Within r2SCAN ΔSCF on r2SCAN+rVV10 geometries, a C atom (bonded to 3 H and C; one of 3 alike) of intact adsorbed AlEt3 on α-cristobalite SiO2(101) with 2.4 OSiMe3 and 2.4 OH per nm² (coverage 0.61 per nm²) (remark: not checked against measurements; one of several forms of this termination) is found to have a carbon 1s core-electron binding energy shift (ΔCEBE) relative to the C site bonded to 3 H and one C in gaseous Al(C2H5)3 of -1.43 eV, an initial-state part of the C 1s shift (relative to C bonded to 3 H and C in gaseous AlEt3) of -0.62 eV and a final-state (screening) part of the C 1s shift (relative to C bonded to 3 H and C in gaseous AlEt3) of -0.81 eV.
Within r2SCAN ΔSCF on r2SCAN+rVV10 geometries, a C atom (bonded to 2 H, C and Zn, and to Al of the surface; C-C 1.54 Å, C-Zn 2.18 Å, C-surface Al 2.13 Å) of intact adsorbed ZnEt2 on pristine (0001) facet of α-phase Al₂O₃ (coverage 0.73 per nm²) (remark: not checked against measurements; at best metastable, as a reacted form is lower) is found to have a core-level C 1s binding-energy shift (relative to C bonded to 2 H, C and Zn in gaseous ZnEt2) of 0.22 eV, an initial-state part of the C 1s shift (relative to C bonded to 2 H, C and Zn in gaseous ZnEt2) of 1.12 eV and a final-state (screening) part of the C 1s shift (relative to C bonded to 2 H, C and Zn in gaseous ZnEt2) of -0.90 eV.
A C atom (bonded to 3 H and C; one of 3 alike) of intact adsorbed NEt3 on bare Ru(0001) surface (coverage 0.99 per nm²) was studied in RPBE ΔSCF on r2SCAN+rVV10 geometries (remark: not checked against measurements; the hole is probably overscreened in this small cell; a charge-transfer final state, so the main line may lie higher), where its core-level C 1s binding-energy shift (relative to C bonded to 3 H and C in gaseous NEt3, after adding the adsorbate-free surface's work function) equals 0.12 eV.
A C atom (in CH3O; bonded to 3 H and O) of reacted MeOH (split into CH3O (on Mo) and H (on Mo)) on bare Mo(110) surface (coverage 0.89 per nm²) was studied in r2SCAN ΔSCF on r2SCAN+rVV10 geometries (remark: not checked against measurements; other products may be lower), where its core-level C 1s binding-energy shift (relative to C bonded to 3 H and O in gaseous MeOH, after adding the adsorbate-free surface's work function) equals -1.57 eV, its initial-state part of the C 1s shift (relative to C bonded to 3 H and O in gaseous MeOH, after adding the adsorbate-free surface's work function) equals 1.31 eV and its final-state (screening) part of the C 1s shift (relative to C bonded to 3 H and O in gaseous MeOH, after adding the adsorbate-free surface's work function) equals -2.88 eV.
A C atom (bonded to 3 H and Ga; C-Ga 1.99 Å) of intact adsorbed GaMe3 on bare (-111) surface of monoclinic HfO₂ (coverage 0.76 per nm²) was studied in r2SCAN ΔSCF on r2SCAN+rVV10 geometries (remark: not checked against measurements), where its C 1s BE shift relative to C coordinated to 3 H and one Ga in trimethylgallium (TMG) vapor equals -1.01 eV, its initial-state part of the C 1s shift (relative to C bonded to 3 H and Ga in gaseous GaMe3) equals 0.26 eV and its final-state (screening) part of the C 1s shift (relative to C bonded to 3 H and Ga in gaseous GaMe3) equals -1.27 eV.